Simulation summary

HISS run on Ag1 In1 Se2, film, in (112̄0) orientation,, thickness ≈ 9 Å, indices referred to the ordered cell, S substituted for the outermost Se finished: E_vac − E_CBM = 4.58 eV
LDA run on rhombohedral ordered CdS₀.₆Te₀.₄ in R3m, rhombohedral, (112̄0) face, thickness t = 8.6 Å finished: E_vac − E_CBM = 4.49 eV
HSE06 run on monoclinic Mg3 Se2 Te1 in Cc, monoclinic, (010) face, thickness t = 19.4 Å finished: E_vac − E_CBM = 3.28 eV
vdW-DF-cx run on InGaP2 in P3m1, (11-20) surface, 8.0 Å film finished: E_vac − E_CBM = 3.62 eV
PBEsol run on Mg3S2Se in Immm, (100) surface, 5.6 Å film finished: E_vac − E_CBM = 4.14 eV
PBEsol run on monoclinic As2 Ga3 P1 in Cc, monoclinic, (010) face, thickness t = 11.8 Å finished: E_vac − E_CBM = 4.19 eV
r²SCAN+rVV10 run on trigonal Cl6 Co1 Li1 Rb2 in P3̄m1, trigonal, (112̄0) face, thickness t = 6.8 Å finished: E_vac − E_CBM = 4.53 eV
TM run on rhombohedral Cs2 Hg1 K2 Sb2 in R3̄m, rhombohedral, (112̄0) face, thickness t = 6.1 Å finished: E_vac − E_CBM = 1.62 eV
rMS-RPBEl run on Hf2 Se6 Ti1, neutral Hf on the Ti site in a sheet, 36-site supercell finished: E_vac − E_CBM = 4.98 eV
WC run on tetragonal Na1 O2 Tl1 in I4₁/amd, tetragonal, (101) face, thickness t = 8.5 Å finished: E_vac − E_CBM = 3.49 eV
PBEsol run on chalcopyrite CuGaSe₂ in I4̄2d, tetragonal, (110) face, thickness t = 4.0 Å finished: E_vac − E_CBM = 3.73 eV [expt.: CuGaSe2 (I-42d): electron affinity = 4 eV]
PBEsol run on tetragonal ordered InAs₀.₂Sb₀.₈ in I4̄, tetragonal, (100) face, thickness t = 10.2 Å (remark: doubtful: the cells may differ in a second way, such as a distortion that only some of them made, so their differences needn't come from the stated change) finished: E_vac − E_CBM = 4.02 eV